Compound	System	Theory	Remark	Binding energy of the Ni 2p3/2 photoemission line (zero at the Fermi level, calibrated using one measured line) [eV]
clean Ni(111) surface	surface Ni atom (bonded to H and 9 Ni, and to S of the adsorbate; 0.1 Å above the adsorbate-free surface's top heavy atom) beside reacted EtSH (split into C2H5S (on Ni) and H (on Ni)), coverage 1.20 per nm²	RPBE ΔSCF on r2SCAN+rVV10 geometries	its lab check passed, but had no case like this; its calibration, in a metal, may not carry over; other products may be lower; about the mean of a spin-split line	852.33
clean NiSi(010) surface (indexed in Pnma with b as the shortest axis)	surface Ni atom (bonded to 4 Si, and to N of the adsorbate; 0.7 Å above the adsorbate-free surface's top heavy atom) beside intact adsorbed Ta(NtBu)(NEt2)3, coverage 0.44 per nm²	PBEsol ΔSCF on r2SCAN+rVV10 geometries	its lab check passed, but had no case like this; the thin slab distorts; the surface is metastable, as it has a lower form; its calibration, in a metal, may not carry over	853.00